AgI [F-43m] by HSE => computed smallest direct band-gap energy E_g,dir 2.50 eV, computed band gap with SOC 2.23 eV [measured: band gap = 2.8 eV (zincblende)]
Cu2HgIn2S5 [Cm, #8], (20-1) surface plane by r²SCAN => surface energy per unit area 0.44 J m-2
V6C5 [P3112, #151] by GGA-PBEsol => computed bandgap energy 0.00 eV [measured: V6C5 (phase not stated): band gap = 0 eV (metallic, no gap)]
Na2CuTaSe4 [Fddd, #70] by r²SCAN => electronic dielectric permittivity ε_el (r2SCAN meta-GGA) 5.17